crystal & method & result \\
\hline
CH3C(CH2)CH3* dissociation to CH3C(CH)CH3* + H* at the (0001) surface of ruthenium & harmonic transition-state theory on RPBE//rev-vdW-DF2 & log10 k_fwd (s⁻¹) at 200 °C 11.3; log10 k_fwd (s⁻¹) at 300 °C 11.6; log10 k_fwd (s⁻¹) at 400 °C 11.8; common logarithm of the rate constant of the back reaction in s⁻¹ per site, at 300 °C and unit coverages 7.8; common logarithm of the reaction probability per molecule striking the surface from the gas at 300 °C -4.6 \\
reaction Al(N(CH3)2)(CH3)* → Al(N(CH3)2)* + CH3* on Mo(110) & harmonic transition-state theory on RPBE//rev-vdW-DF2 & log10 k_fwd (s⁻¹) at 200 °C 2.3; log10 k_fwd (s⁻¹) at 300 °C 3.8; log10 k_fwd (s⁻¹) at 400 °C 4.8; common logarithm of the rate constant of the back reaction in s⁻¹ per site, at 300 °C and unit coverages 6.1 \\